1. a-InGaZnO4 (cooling rate 3 K/ps), 96 O atoms, defect-free, quenched sample 3: LAK on r2SCAN geometries (remark: such values missed their lab check; a learned potential made the glass) absolute oxygen-17 quadrupolar coupling C_Q averaged over all oxygen atoms 3.43 MHz, mean abs(C_Q) of ¹⁷O (44 sites, O–metal CN = 3) 4.31 MHz, mean abs(C_Q) of ¹⁷O (52 sites, O–metal CN = 4) 2.68 MHz